DFT results

At the r2SCAN+rVV10 level, the etch step *TiF + HCl(g) → *TiF-Cl + H (on 1 O), where Cl is shared with Ti (HCl splitting its H-Cl bond) on fluorinated anatase TiO2(101), with 5.2 terminal F and 5.2 bridging F per nm² (at a site with one Ti that starts bonded to O at 1.86, O at 1.93, O at 1.93, O at 1.96, O at 2.00 and F at 1.98 Å, 1.16 nm² cell) (remark: charges from the smooth valence density) shows a Bader charge of the reacting Ti atom at the transition state of 2.33 e, a Bader charge of the reacting O atom at the transition state of -1.23 e, a Bader charge of the reacting Cl atom at the transition state of -0.52 e and a Bader charge of the reacting H atom at the transition state of 0.51 e.
At the HSE06 level, Si on Al's site next to a vacancy of Al in wurtzite AlN (P63mc) (charge 0, spin 1, about C1 symmetry, nucleus: Al with 4 N at 1.86 to 1.92 Å, 5.03 Å from the atom with the most spin) (remark: the isotropic part lacks core polarization) shows a smallest-magnitude principal value of the ²⁷Al hyperfine tensor of -13.7 MHz, an intermediate-magnitude principal value of the ²⁷Al hyperfine tensor of -15.5 MHz and a largest-magnitude principal value of the ²⁷Al hyperfine tensor of -15.7 MHz.